compound & symmetry & case & theory & result \\
\hline
Bi3GaTe6 & - & two-dimensional (2D) nanosheet & DFT (PBEsol) & electron affinity (EA) 4.89 eV \\
cesium hexafluorotitanate(IV) (Cs2TiF6) & P-3m1, trigonal & - & DFT (PBE) & G_Hill 7.22 GPa; Young's modulus (Voigt–Reuss–Hill average) 19.06 GPa; elastic modulus C11 37.29 GPa; elastic modulus C12 15.77 GPa; elastic modulus C13 9.78 GPa \\
B2NP & P3m1, trigonal & uniaxially strained by +3% along [0001] & PET-OMat-S (machine-learned potential) & average volume per atom 9.0 Å³ per atom \\
Ga3P2As & P3m1, trigonal & - & DFT (PBEsol) & calculated electronic band gap 1.19 eV \\